Compound; Symmetry; Theory; Result
monoclinic La3SbS5Cl2; Cc; r2SCAN+rVV10; "Sb–S nearest-neighbor distance 2.44 Å; La–S nearest-neighbor distance 2.83 Å; La–Cl nearest-neighbor distance 2.91 Å"
hexagonal SnZr4C2Sb; P-6m2; r2SCAN; "Zr–C nearest-neighbor distance 2.32 Å; Zr–Sb nearest-neighbor distance 3.01 Å; Zr–Sn nearest-neighbor distance 3.10 Å"